Computed values

Crystal & Space group & Case & Method & Result \\
\hline
Bi₂O₂(SO₄) & C2/c & (001) facet & DFT (r2SCAN) & surface formation energy 0.4 J/m² \\
Ba₃SrTa₂O₉ & P-3m1 & - & hybrid DFT (HSE06) & theoretical band gap E_g 5.0 eV \\
Hg7Zn24GeSe32 & Cm & - & hybrid DFT (HSE06) & heat of formation -0.7 eV atom⁻¹ \\
ScZr2Sb & I-4 & - & DFT (r2SCAN) & volume 23 Å3/atom \\
NdHfSbO₆ & P312 & - & DFT (r2SCAN) & high-frequency dielectric constant 3.82; wavenumber of the lowest optical phonon at the Γ point 96 cm^-1; highest phonon frequency at Γ with the non-analytical term correction 689 cm^-1 \\
Bi₈CuAl₇(BO₃)₁₆ & P1 & - & r²SCAN0 & volume 13 Å3/atom \\
HfTaC & Pnma & - & DFT (r2SCAN) & elongation of the Wulff polyhedron 1.05; Wulff shape flatness 1.06; Wulff area fraction of the main facet family 34 %; mean specific surface energy of the Wulff polyhedron 2.66 J/m²; formation energy of a 5-nanometer particle -0.367 eV atom⁻¹; ECS sphericity 0.95 \\
SrPd₅ & P6/mmm & - & r²SCAN+rVV10 & elongation of the Wulff polyhedron 1.11; Wulff shape flatness 1; Wulff area fraction of the main facet family 27 %; mean specific surface energy of the Wulff polyhedron 1.656 J/m²; formation energy of a 5-nanometer particle -0.129 eV atom⁻¹; ECS sphericity 0.98 \\